Calculated properties

| formula | symmetry | case | functional | remark | result |
|---|---|---|---|---|---|
| TaTe4 | P4/mcc, tetragonal | - | DFT-PBE | - | bulk modulus B 33 GPa |
| WTi | P21/m, monoclinic | (001) slab, 15.4 Å slab | DFT (r2SCAN) | - | work function φ 3.41 eV |
| low cristobalite (SiO2) | - | neutral oxygen vacancy defect (VO), supercell of 24 atoms, under oxygen-rich conditions | DFT-PBEsol | - | defect formation enthalpy ΔHf 5.21 eV |
| VWCN | R3m | (11-20) surface, 6.1 Å film | PET-MAD-S 1.6 (machine-learned potential) | - | surface energy γ 2.29 J/m2 |
| Ga3Al3As3Sb2P | P31m | - | r2SCAN+D3(BJ) | - | volume 23.9 Å^3/atom |
| Pt4SSe7 | Pm, monoclinic | 2D sheet, 1-layer-thick film | rev-vdW-DF2 | doubtful | VBM depth below vacuum 6.01 eV |
| AlAg | R-3m, rhombohedral | (11-20) slab, 8.9 Å slab | EAM (force field) | - | surface energy γ 1.09 J/m2 |
| ZnMg2O3 | P2/m, monoclinic | zinc-site lithium (LiZn), on 1 of 8 sublattice sites | AM05 | doubtful: it includes the strain energy of another functional's geometry | energy of substitution 0.34 eV |
| Al2NP | R-3m | neutral Al vacancy, 28-atom cell, from the pure elements | DFT-PBE | doubtful: it includes the strain energy of another functional's geometry | defect formation enthalpy ΔHf -1.27 eV |
| Al3Ir | C2/m, monoclinic | (010) slab, 4.4 Å slab | DFT-PBEsol | - | near-Fermi-level density of states (DOS, window half-width ≈ 0.2 eV) 0.726 states/eV per atom |
| SnSiGe | Cm, monoclinic | (010) slab, H-terminated 6.3 Å slab | DFT-PBE | - | conduction band minimum below the vacuum level 3.40 eV |
| MgV2O6 | Amm2 | neutral O vacancy (3-fold site), 36-atom cell, from the pure elements | DFT-PBEsol | - | defect formation enthalpy ΔHf 3.79 eV |